Simulation summary

## ZrTi$_4$Pt$_3$Si$_8$ [Pm, No. 6], Pt-site Co (Co$_{Pt}$) (site 2 of 3), sublattice concentration 1/6
LDA results
remark: doubtful: it includes the strain energy of another functional's geometry
substitution energy: 0.07 eV

## Y$_2$LuAlN [P4/mmm, No. 123]
PBEsol results
average DOS within approximately ±0.4 eV of the Fermi level: 0.390 states/eV per atom
alloy formation enthalpy from the Pm$\bar{3}$m parent compounds Y$_3$AlN and Lu$_3$AlN: 4.821 meV/atom

## Sr$_4$RuFeO$_8$ [Cmmm, No. 65]
HSE06 results
average DOS within approximately ±0.4 eV of the Fermi level: 0.005 states/eV per atom
largest on-site spin moment: 4.111 μB

## ScIn$_2$N$_3$ [P3m1, No. 156], (11$\bar{2}$0) face, thickness t = 7.0 Å
r²SCAN results
calculated smallest valence-to-conduction band gap at the same k-point: 1.216 eV

## Cd$_3$Hg$_3$Zn$_2$Se$_8$ [Cmm2, No. 35], neutral Se vacancy (V$_{Se}$) (next to 3 Hg and 1 Zn), 32-atom supercell, referenced to the pure elements
r²SCAN results
E$_{form}$: 1.83 eV

## LaIrIn$_2$ [Cmcm, No. 63], (001) face, thickness t = 16.3 Å
r²SCAN results
calculated E$_g$: 0.00 eV

## Zr4AuIn3 [P4/mmm], (110) surface, 11.0 Å film
r²SCAN results
mean nearest-neighbour distance: 3.032 Å
separation of the film's two opposite outermost atomic planes: 9.096 Å
separation of the closest pair of atoms: 2.874 Å

## CrPO$_5$ [Cc, No. 9], Cr-site Mo (Mo$_{Cr}$), sublattice concentration 1/4
WC results
remark: doubtful: it includes the strain energy of another functional's geometry
substitution energy: -0.84 eV

## Y3Mn2Ge7 [P2/m]
PBEsol results
cell parameter a: 4.211 Å
unit cell dimension b: 4.220 Å
length of lattice vector c: 12.53 Å

## Cs2Te3 [Immm], Se substituting for Te (4-fold site), 1 in 21
HSE06 results
remark: doubtful: the cells may differ in a second way, such as a distortion that only some of them made, so their differences needn't come from the stated change
calculated largest energy gap near the Fermi level: 1.401 eV
calculated energy gap between occupied and unoccupied states: 1.401 eV

## L12 MnPd$_3$
r²SCAN results
remark: doubtful: it includes the strain energy of another functional's geometry
formation energy: -0.36 eV per atom

## BaMg$_4$Ge$_3$ [P4/mmm, No. 123], neutral Mg-on-Ge antisite defect (Mg$_{Ge}$) (8-fold site), 32-atom supercell, referenced to the pure elements
r²SCAN results
E$_{form}$: 2.51 eV

## GeSiN$_2$O [Pmm2, No. 25], neutral Si-on-Ge antisite defect (Si$_{Ge}$), cell size N$_{atoms}$ = 40
HSE06 results
mean outward relaxation of the nearest neighbours around the defect: -0.100 Å
largest host-atom relaxation distance: 0.172 Å

## rock-salt GaN, Ga-site Be (Be$_{Ga}$), sublattice concentration 1/27
r²SCAN results
remark: doubtful: the result may have an error that comes from the set-up or the analysis
mean distance between the dopant and its 6 nearest neighbours: 2.137 Å

## MgScIr4Ga2 [P4/mmm]
HSE06 results
average DOS within approximately ±0.4 eV of the Fermi level: 0.145 states/eV per atom
Hill shear modulus: 115.5 GPa
Young's modulus (Voigt–Reuss–Hill average): 293.6 GPa
C11: 376.5 GPa
C12: 117.6 GPa
C13: 148.0 GPa

## ScHf$_2$Si$_2$ [P4/mbm, No. 127], (100) face, thickness t = 10.5 Å
MACE-MPA-0 (machine-learned potential) results
γ$_{surf}$: 2.06 J/m^2

## SrPtGa3 [Cmcm], (100) surface, 12.6 Å film
PBEsol results
γ$_{surf}$: 1.24 J/m^2

## IrPd$_2$Zn$_5$ [I4/mmm, No. 139], (100) face, thickness t = 5.8 Å
r²SCAN results
work function Φ: 4.59 eV

## LaRhPdP$_2$, (100) surface slab, slab thickness of about 8 Å, surface indexed in the ordered cell
HSE06 results
average DOS within approximately ±0.2 eV of the Fermi level: 0.431 states/eV per atom

## MgB$_4$ [Pnma, No. 62], (001) face, thickness t = 14.8 Å
r²SCAN results
γ$_{surf}$: 2.37 J/m^2

## MgHf$_4$Se$_8$ [R$\bar{3}$m, No. 166], Hf-site W (W$_{Hf}$) (site 1 of 2), sublattice concentration 1/8
MACE-MPA-0 (machine-learned potential) results
substitution energy: 3.55 eV

## BaLa2S4 [I-42d]
LDA results
calculated largest energy gap near the Fermi level: 1.983 eV
calculated energy gap between occupied and unoccupied states: 1.983 eV

## PbSn$_2$ZnS$_4$ [Cm, No. 8]
DSH results
calculated largest energy gap near the Fermi level: 1.788 eV
calculated energy gap between occupied and unoccupied states: 1.788 eV

## RbCdSbBr6 [P312, no. 149]
r²SCAN results
incompressibility: 13 GPa